Simulation summary

GGA-PBEsol predicts that Cu2MnGaSe4 (I-4, No. 82) (+1% [001] uniaxial strain, lateral dimensions fixed) has a D(E) averaged from about 0.2 eV below to about 0.2 eV above EF of 0.316 states/eV per atom, a near-EF spin polarization of 99.85 %, a highest spin moment of any atom of 3.835 Bohr magnetons, a strain-induced change in total energy of 0.505 meV atom⁻¹ and an axial stress under uniaxial loading (tensile positive) of 0.881 GPa.
GGA-PBE gives Sc2TaNbSe6 (R3, No. 146) (2 GPa) a D(E) averaged from about 0.2 eV below to about 0.2 eV above EF of 0.482 states/eV per atom.
r²SCAN gives InBSb2 (P-4m2, No. 115) a D(E) averaged from about 0.2 eV below to about 0.2 eV above EF of 0.073 states/eV per atom.
r²SCAN predicts that CsCl-type YAu has a D(E) averaged from about 0.2 eV below to about 0.2 eV above EF of 0.524 states/eV per atom and a ⟨vF⟩ of 6.925 10⁵ m/s.
r²SCAN gives CuAc4HgGe2 (R-3m) (on the lattice of LiAc4HgGe2) a D(E) averaged from about 0.2 eV below to about 0.2 eV above EF of 0.914 states/eV per atom.
PBE+U gives VNbO4 (Cmmm, No. 65) (16 GPa) a D(E) averaged from about 0.2 eV below to about 0.2 eV above EF of 0.333 states/eV per atom, a near-EF spin polarization of 71.17 % and a highest spin moment of any atom of 1.590 Bohr magnetons.
TPSS predicts that Ti4CdSnC2 (P-6m2) (on the lattice of Zr4CdSnC2) has a D(E) averaged from about 0.2 eV below to about 0.2 eV above EF of 0.614 states/eV per atom.
r²SCAN gives Mg3HgSe2Te2 (Pmmm) (remark: doubtful) a D(E) averaged from about 0.2 eV below to about 0.2 eV above EF of 0.118 states/eV per atom.
LDA predicts that ZnAl (R-3m, No. 166) ((0001) biaxial strain, ε∥ = +3%, ε⊥ = 0) has a D(E) averaged from about 0.2 eV below to about 0.2 eV above EF of 0.308 states/eV per atom and a ⟨vF⟩ of 14.24 10⁵ m/s.
GGA-PBEsol gives columbium (Nb) (Im-3m, No. 229) a D(E) averaged from about 0.2 eV below to about 0.2 eV above EF of 1.467 states/eV per atom and a ⟨vF⟩ of 5.796 10⁵ m/s.
vdW-DF-cx predicts that calcium disilicide (CaSi2) (I41/amd, No. 141) has a D(E) averaged from about 0.2 eV below to about 0.2 eV above EF of 0.267 states/eV per atom.
PBE+D3(BJ) predicts that BaCd2Se3 (Cmmm, No. 65) (2 GPa) has a D(E) averaged from about 0.2 eV below to about 0.2 eV above EF of 0.197 states/eV per atom.
GGA-PBEsol gives Ru2IrNi (P2/m) (at 20 GPa) a D(E) averaged from about 0.2 eV below to about 0.2 eV above EF of 1.111 states/eV per atom and a ⟨vF⟩ of 4.181 10⁵ m/s.
GGA-PBEsol predicts that Mn3Co3Pt2 (P-4m2, No. 115) has a D(E) averaged from about 0.2 eV below to about 0.2 eV above EF of 1.537 states/eV per atom, a near-EF spin polarization of -1.45 % and a highest spin moment of any atom of 3.195 Bohr magnetons.
r²SCAN predicts that an isolated sheet of TiGePTe2 (isotropic in-plane strain of -1%) has a D(E) averaged from about 0.2 eV below to about 0.2 eV above EF of 0.390 states/eV per atom.
GGA-PBEsol predicts that K2WAgBr6 (Fm-3m, No. 225) has a D(E) averaged from about 0.2 eV below to about 0.2 eV above EF of 1.172 states/eV per atom.
GFN1-xTB (tight binding) gives PbSi3C2Ge2 (P3m1, No. 156) (12 GPa) a D(E) averaged from about 0.2 eV below to about 0.2 eV above EF of 0.200 states/eV per atom.
GGA-PBEsol predicts that Zr2CSe MAX phase (P63/mmc) has a D(E) averaged from about 0.2 eV below to about 0.2 eV above EF of 0.191 states/eV per atom.
GGA-PBEsol predicts that Ag3Sn (Fm-3m, No. 225) has a D(E) averaged from about 0.2 eV below to about 0.2 eV above EF of 0.217 states/eV per atom and a ⟨vF⟩ of 11.79 10⁵ m/s.
r²SCAN gives Cd3SnS4 (Cmmm, No. 65) (fixed Cd3ZnS4 cell) a D(E) averaged from about 0.2 eV below to about 0.2 eV above EF of 0.117 states/eV per atom.
GGA-PBEsol gives SiPb (Pm-3m, No. 221) a D(E) averaged from about 0.2 eV below to about 0.2 eV above EF of 0.589 states/eV per atom.
LAK gives metallic lithium (Li) (P63/mmc, No. 194) a D(E) averaged from about 0.2 eV below to about 0.2 eV above EF of 0.417 states/eV per atom and a ⟨vF⟩ of 8.580 10⁵ m/s.
GGA-PBEsol predicts that SrMoO2S (P4/mmm, No. 123) has a D(E) averaged from about 0.2 eV below to about 0.2 eV above EF of 0.497 states/eV per atom.
BLYP gives LiIrAu (Imma, No. 74) (-1.2% strain applied along the [100] axis) a D(E) averaged from about 0.2 eV below to about 0.2 eV above EF of 0.375 states/eV per atom.